When trigonal Be6S5O (#157) ((0001) biaxial strain, ε = +0.8%) is calculated with PBEsol+D3(BJ), the static dielectric constant ε0 is 7.8.
We ran r²SCAN+SOC on orthorhombic IrW (#65) and found that its mean density of states in a window of roughly ±0.2 eV centred on EF is 0.721 states/eV per atom and its average vF is 3.903 10⁵ m/s.
When rhombohedral W2Hf3 (#166) (same cell size and shape as Ta3W2) is calculated with GGA-PBEsol, the mean density of states in a window of roughly ±0.2 eV centred on EF is 0.908 states/eV per atom.
When monoclinic SiGeO4 (#13) is calculated with GGA-PBEsol, the min. optical phonon freq. at Γ (imag. as negative) is 204.2 cm-1, the lattice thermal conductivity (κxx + κyy + κzz)/3 at 300 K is 27.86 W/(m·K) and the isotopically pure lattice thermal conductivity κ_pure at 300 K, averaged over x, y and z is 28.87 W/(m·K).